First-principles data

formula & symmetry & functional & remark & result \\
\hline
Pt$_2$Cu$_3$Ni$_3$ & Fmmm & r2SCAN & - & mean distance from Cu to its 12 nearest neighbours 2.583 Å \\
Ni$_2$MnCu & C2/c & r2SCAN & not the ground state & mean distance from Cu to its 12 nearest neighbours 2.547 Å; mean distance from Mn to its 12 nearest neighbours 2.558 Å \\
Zr$_3$CuAu$_2$Ga$_3$Sn$_3$ & P-1 & PBEsol & - & mean distance from Cu to its 12 nearest neighbours 2.945 Å \\